compound  space group  functional  remark  result
Mo2ReO8  C2/m, monoclinic  r²SCAN+U  -  calculated minimum direct energy gap 0.53 eV
SrSnO2  Pbca, orthorhombic  r2SCAN meta-GGA  -  total magnetic moment per atom 0.00 μB/atom
ScAlP  P2_1/c, monoclinic  r²SCAN+rVV10  -  calculated band gap Eg 0.00 eV
Sr2Gd2Lu2NiTe5  Cm  r2SCAN meta-GGA  -  formation energy -1.41 eV atom⁻¹
ZnCoMn2O4  I-42m, tetragonal  r²SCAN+U  -  volume per atom 12.5 Å^3/atom
Nd2Zr3N3  P2/c  r2SCAN meta-GGA  4f moments left out  total magnetic moment per atom 0.00 μB/atom
Hf2TeBr2  P63/mmc  r2SCAN meta-GGA  -  formation energy -1.06 eV atom⁻¹
Bi2O3  Pmn21  r2SCAN meta-GGA  -  total magnetic moment per atom 0.00 μB/atom